First-principles data

Q: What does r²SCAN+D3(BJ) give for K2CuC2O6 (space group Fdd2, No. 43)?
A: The net magnetic moment is 0.1 μB per atom.